Q: What does DFT-HSE06 give for Al5 As1 Se4 in Immm?
A: The volume is 19.4 Å³ per atom.

Task: estimate the DFT-PBEsol result for ordered Cd0.75Hg0.25S in Pmm2.
Answer: volume 24.9 Å³ per atom

Task: estimate the MACE-MPA-0 (machine-learned potential) result for Cd2 Pt1 Sn1 in Cmc21.
Answer: volume 21.4 Å³ per atom

Q: What does DFT-r2SCAN give for Al5 Cu2 Ru3 in P2/m?
A: The volume is 13.1 Å³ per atom.